Calculated properties

P2Se (P21/m), -0.75% biaxial strain in the (001) plane
functional: mBEEF
computed E_g^dir: 0.895 eV

Ti2PdNiZn2In2 (P-4m2), on the lattice of Zr2PdNiZn2In2
functional: BEEF-vdW
computed E_gap: 0.0 eV

Ti2NbN3 (Immm)
functional: rev-vdW-DF2
DOS within ~0.2 eV of E_F: 0.420 states/eV per atom

B4 ZnO, +1% uniaxial strain along [1-100], other dimensions held
functional: r2SCAN+D3(BJ)
strain-induced change in total energy: 0.769 meV per atom
axial stress under uniaxial loading (tensile positive): 2.103 GPa

SrTiO3 (R3c)
functional: DD-RSH-CAM
computed E_gap: 4.7 eV
experimental value: SrTiO3 (perovskite): band gap = 3.2 eV (approximate value)

Hg3SnSeTe3 (P4/mmm)
functional: PET-OMAD-S (machine-learned potential)
single-crystal elastic constant C44: 12.96 GPa
isotropic Poisson ratio (VRH): 0.347
polycrystalline P-wave velocity: 2.921 km/s
polycrystalline shear wave velocity: 1.414 km/s
θ_D^el: 158.0 K

Ti2AlSn (I-4m2)
functional: HSE06
computed E_gap: 0.0 eV

SrZn2In (F-43m), on the lattice of SrMg2In
functional: PET-OMAD-S (machine-learned potential)
lowest zone-center optical phonon frequency (negative if imaginary): 36.60 cm^-1

RbKMg2As2 (P4mm)
functional: PBEsol+D3(BJ)
effective mass of electrons: 0.15 m0

Cu3CeBi2 (P-3m1)
functional: PET-OMat-S (machine-learned potential)
remark: without LO-TO splitting
maximum zone-center phonon frequency (no LO-TO splitting): 136 cm^-1

K2H6GeO6 (R-3)
functional: PBEsol
lowest zone-center optical phonon frequency (negative if imaginary): 96.24 cm^-1
average electronic part of the relative permittivity: 2.809
direction-averaged n(0): 1.676
optical anisotropy Δn (n_e − n_o): 0.026

Ba2RuRhGe2 (P-4m2)
functional: LDA
cell volume per atom: 24 Å³ per atom